Computed values

1. monoclinic Tl₂PaU₂Se₆ [C2/m, no. 12]: HSE06 calculated energy band gap 1.08 eV
2. rhombohedral Ba₂MgRe₂N₆ [R3̄m, no. 166]: r2SCAN Bader volume averaged over Ba sites 26.3 Å3, Bader volume averaged over Mg sites 5.0 Å3, Bader volume averaged over Re sites 15.1 Å3, Bader volume averaged over N sites 17.6 Å3
3. trigonal CaAg₆Cl₈ [P3̄, no. 147]: r²SCAN+rVV10 electron effective mass m_n* (density of states) 0.34 m₀, effective DOS N_c (T = 300 K) 5e+18 per cm³, energy separation to the next conduction band 1.74 eV, m_h* 3.5 m₀, valence-band density-of-states effective mass 7.3 m₀, effective density of states for holes at room temperature 5e+20 per cm³
4. tetragonal CrPd₉Ga₂ [P4/mmm, no. 123]: r2SCAN Bader volume averaged over Cr sites 10.6 Å3, Bader volume averaged over Pd sites 15.7 Å3, Bader volume averaged over Ga sites 12.0 Å3